DFT results

amorphous multicomponent oxide with In, Ga and Zn cations in a mole ratio of 2:3:1, O atom (bonded to 3 In and 1 Ga; 2.73 Å from the defect) at interstitial H (charge +1; as a hydroxyl; nearest metals In at 2.5 Å, In at 2.6 Å, In at 2.8 Å, In at 2.9 Å and Ga at 3.1 Å); LAK on r2SCAN geometries (remark: such values missed their lab check; a learned potential made the glass); ¹⁷O quadrupolar coupling constant C_Q 2.62 MHz